Calculated properties

| crystal | space group | theory | remark | result |
|---|---|---|---|---|
| Pb<sub>2</sub>TlCsCl<sub>6</sub> | R3 | LAK | - | m<sub>h</sub>* (harmonic average over directions) 0.413 m_e |
| BiIn<sub>2</sub>AgI<sub>6</sub> | R3 | HISS | - | mean atomic volume 41.9 Å3/atom |
| SnGe | P3m1 | r²SCAN | without LO-TO splitting | highest Γ-point phonon frequency 238 cm^-1 |
| InAl3As4 | P3m1 | PET-OMat-S (machine-learned potential) | - | mean atomic volume 24.9 Å3/atom |